DFT results

Calculations on Ge₇Si₅ [P3m1] (biaxial ε_∥ = -3%, (101̄0) plane) with r²SCAN yield a strain energy per atom of 26.23 meV/atom and an average in-plane stress (tensile positive) of -6.443 GPa.